| Crystal | System | Functional | Remark | Initial-state In 1s core-level shift (CLS) from the mean In binding energy in the defect-free film [eV] | Initial-state contribution to the In 1s binding energy shift, referenced to the same atom with no defect present [eV] |
|---|---|---|---|---|---|
| amorphous InGaZnO4 generated with a cooling rate of 270 K/ps | In atom (bonded to 6 O; 3.65 Å from the defect) at an O vacancy (charge +2; the missing O was bonded to 2 In and 2 Zn; nearest metals Zn at 1.6 Å, Zn at 1.9 Å, In at 2.5 Å, In at 2.6 Å and Ga at 3.0 Å) | r2SCAN meta-GGA | not checked against measurements; a learned potential made the glass; includes a lasting rearrangement of the glass; without the cell's charged background, about 0.2 eV higher per unit of positive charge; with the core hole its sign may differ | -0.10 | -0.14 |